First-principles data

formula	symmetry	method	arithmetic mean of the Voigt and Reuss shear moduli [GPa]	VRH Young's modulus [GPa]	ν_VRH	longitudinal sound velocity v_l (polycrystalline) [km s⁻¹]	transverse sound velocity v_t of the polycrystalline aggregate [km s⁻¹]	Debye temperature (elastic) [K]
Fe2PtNi5	No. 25	EAM (force field)	63.62	170.2	0.338	4.851	2.402	357.7